Calculated properties

formula & system & functional & remark & thermodynamically stable charge state with E$_F$ at the valence band maximum of amorphous InGaZnO$_4$ [e] & stable defect charge for the Fermi level at the bottom of the conduction band of amorphous InGaZnO$_4$ [e] \\
\hline
O interstitial near the amorphous HfO$_2$/amorphous InGaZnO$_4$ interface & site in a-InGaZnO$_4$ at 4.5 Å from interface no. 2, bound to 2 O in the +2 state and to 1 In plus 2 Zn in the -2 state & TASK & one site in one model; shallow levels aren't counted; the defect moves or rebonds away from this site; its depth differs with its charge & 1 & -2 \\